First-principles data

PW6B95-D3(BJ)//ωB97X-D3(BJ) predicts that the reaction GeH4(g) + Si2Cl6(g) → GeH3SiCl3(g) + SiHCl3(g) (remark: not checked against measurements) has a reaction enthalpy at 298 K of -16.0 kJ/mol.